First-principles data

transition-state theory on rev-vdW-DF2//r2SCAN+rVV10 predicts that MoCl5 adsorbed on a full inhibitor layer of butylphosphonic acid (bound by BuPO3H2 → PC4H10O3* + H*; 3.8 per nm²) on bare C54-TiSi2(001) slab (1.57 nm² cell, gas at 10 Pa) (remark: not checked against measurements; each molecule is taken to wait as the bound ion; the adsorbed precursor is ionized, so this holds only at about one per cell; the slab has a lower form; with estimated vibrations) has a log10 of the fractional coverage of physisorbed or chemisorbed intact molecules in equilibrium with the gas at 400 °C, not counting reactions of -1.4.

transition-state theory on rev-vdW-DF2//r2SCAN+rVV10 predicts that WCl5 adsorbed on a full inhibitor layer of bis(dimethylamino)dimethylsilane (bound by SiMe2(NMe2)2 + H* → SiC4H12N* + C2H7N; 2.1 per nm²), less one molecule per cell, on OH-terminated amorphous SiO2 (4.1 OH nm⁻²) (1.45 nm² cell, gas at 10 Pa) (remark: not checked against measurements; a better pose may have been missed; one patch of a glass that a learned potential made; the reference layer relaxed to a lower form; the slab has a lower form; with estimated vibrations) has a log10 of the fractional coverage of physisorbed or chemisorbed intact molecules in equilibrium with the gas at 400 °C, not counting reactions of -7.9.

transition-state theory on r2SCAN+rVV10 gives MoCl5 adsorbed on unpassivated a-HfO2 slab without adsorbates (1.19 nm² cell, gas at 10 Pa) (remark: one patch of a glass that a learned potential made) a log10 of the fractional coverage of physisorbed or chemisorbed intact molecules in equilibrium with the gas at 250 °C, not counting reactions of 0.0.

transition-state theory on rev-vdW-DF2//r2SCAN+rVV10 predicts that chlorotrimethylsilane adsorbed on clean Mo(110) (1.12 nm² cell, gas at 10 Pa) (remark: this method missed its lab check on desorption) has a log10 of the fractional coverage of physisorbed or chemisorbed intact molecules in equilibrium with the gas at 250 °C, not counting reactions of -5.7.

transition-state theory on HSE06-D3(BJ)//r2SCAN+rVV10 predicts that Mo(CO)6 adsorbed on a full inhibitor layer of CF3COOH (bound by CF3COOH + OH* → C2O2F3* + H2O; 3.6 per nm²), less one molecule per cell, on OH-terminated amorphous Al2O3 (7.2 OH nm⁻²) (1.11 nm² cell, gas at 10 Pa) (remark: not checked against measurements; one patch of a glass that a learned potential made; the slab has a lower form; with estimated vibrations) has a log10 of the fractional coverage of physisorbed or chemisorbed intact molecules in equilibrium with the gas at 250 °C, not counting reactions of -3.9.

transition-state theory on optB88-vdW//r2SCAN+rVV10 predicts that HfCl4 adsorbed on a full inhibitor layer of acetylacetone (enol) (bound by Hacac + OH* → C5H7O2* + H2O; 2.0 per nm²) on amorphous TiO2 with 4.1 OH per nm² (1.46 nm² cell, gas at 10 Pa) (remark: not checked against measurements; one patch of a glass that a learned potential made; with estimated vibrations) has a log10 of the fractional coverage of physisorbed or chemisorbed intact molecules in equilibrium with the gas at 250 °C, not counting reactions of 0.0.

transition-state theory on optB88-vdW//r2SCAN+rVV10 predicts that TiCl4 adsorbed on a full inhibitor layer of acetic acid (bound by AcOH → C2H3O2* + ½ H2; 7.6 per nm²), less one molecule per cell, on bare Ru(0001) (1.57 nm² cell, gas at 10 Pa) (remark: not checked against measurements; with estimated vibrations) has a log10 of the fractional coverage of physisorbed or chemisorbed intact molecules in equilibrium with the gas at 250 °C, not counting reactions of -6.0.

transition-state theory on rev-vdW-DF2//r2SCAN+rVV10 predicts that WF6 adsorbed on a full inhibitor layer of bis(dimethylamino)dimethylsilane (bound by SiMe2(NMe2)2 → SiC4H12N* + C2H6N*; 1.1 per nm²) on clean TiN(100) (1.78 nm² cell, gas at 10 Pa) (remark: not checked against measurements; with estimated vibrations) has a log10 of the fractional coverage of physisorbed or chemisorbed intact molecules in equilibrium with the gas at 400 °C, not counting reactions of 0.0.

transition-state theory on r2SCAN+rVV10 predicts that bis(cyclopentadienyl)ruthenium adsorbed on clean W(110) (1.13 nm² cell, gas at 10 Pa) (remark: crowded by its periodic images; the adsorbed molecule has a nearly broken bond) has a log10 of the fractional coverage of physisorbed or chemisorbed intact molecules in equilibrium with the gas at 250 °C, not counting reactions of 0.0.

transition-state theory on optB88-vdW//r2SCAN+rVV10 gives tricarbonyl(trimethylenemethane)ruthenium adsorbed on a full inhibitor layer of acetylacetone (enol) (bound by Hacac → C5H7O2* + ½ H2; 2.7 per nm²) on clean Cu(111) (1.48 nm² cell, gas at 10 Pa) (remark: not checked against measurements; it binds more strongly between the inhibitors; rates may be too high at low temperature; with estimated vibrations) a log10 of the fractional coverage of physisorbed or chemisorbed intact molecules in equilibrium with the gas at 250 °C, not counting reactions of -9.6.

transition-state theory on ωB97M-V//r2SCAN+rVV10 gives bis(ethylcyclopentadienyl)ruthenium adsorbed on a full inhibitor layer of acetic acid (bound by AcOH + OH* → C2H3O2* + H2O; 4.5 per nm²), less one molecule per cell, on hydroxylated (-111) surface of monoclinic ZrO2, with 4.5 bridging OH groups per nm² (1.33 nm² cell, gas at 10 Pa) (remark: not checked against measurements; with estimated vibrations) a log10 of the fractional coverage of physisorbed or chemisorbed intact molecules in equilibrium with the gas at 250 °C, not counting reactions of -2.4.

transition-state theory on r2SCAN+rVV10 predicts that MoCl5 adsorbed on a full inhibitor layer of pivalic acid (bound by tBuCOOH + NH2* → C5H9O2* + NH3; 3.4 per nm²) on amorphous Si3N4 with 4.3 NH2 and 4.3 NH per nm² (1.16 nm² cell, gas at 10 Pa) (remark: not checked against measurements; one patch of a glass that a learned potential made; the slab has a lower form; with estimated vibrations) has a log10 of the fractional coverage of physisorbed or chemisorbed intact molecules in equilibrium with the gas at 400 °C, not counting reactions of -9.6.

transition-state theory on HSE06-D3(BJ)//r2SCAN+rVV10 predicts that bis(cyclopentadienyl)dihydridomolybdenum adsorbed on amorphous MoO3 surface bearing 4.1 OH groups per square nanometer, a model of the native oxide on Mo metal (1.46 nm² cell, gas at 10 Pa) (remark: not checked against measurements; one patch of a glass that a learned potential made) has a log10 of the fractional coverage of physisorbed or chemisorbed intact molecules in equilibrium with the gas at 250 °C, not counting reactions of 0.0.

transition-state theory on rev-vdW-DF2//r2SCAN+rVV10 predicts that tricarbonyl(cycloheptatriene)molybdenum adsorbed on Cu2O(100) with 5.6 bridging OH per nm² (a model of copper's native oxide) (1.43 nm² cell, gas at 10 Pa) (remark: not checked against measurements) has a log10 of the fractional coverage of physisorbed or chemisorbed intact molecules in equilibrium with the gas at 250 °C, not counting reactions of -7.5.

transition-state theory on r2SCAN+rVV10 predicts that bis(ethylcyclopentadienyl)ruthenium adsorbed on a full inhibitor layer of (dimethylamino)trimethylsilane (bound by SiMe3(NMe2) → SiC5H14N* + ½ H2; 2.0 per nm²), less one molecule per cell, on bare Co(0001) (1.47 nm² cell, gas at 10 Pa) (remark: not checked against measurements; with estimated vibrations) has a log10 of the fractional coverage of physisorbed or chemisorbed intact molecules in equilibrium with the gas at 250 °C, not counting reactions of -2.8.

transition-state theory on rev-vdW-DF2//r2SCAN+rVV10 gives tricarbonyl(trimethylenemethane)ruthenium adsorbed on NH2/OH/NH-terminated amorphous Si2N2O (1.7, 3.4 and 3.4 groups/nm², respectively) (1.18 nm² cell, gas at 10 Pa) (remark: not checked against measurements; one patch of a glass that a learned potential made; the slab has a lower form) a log10 of the fractional coverage of physisorbed or chemisorbed intact molecules in equilibrium with the gas at 250 °C, not counting reactions of -8.0.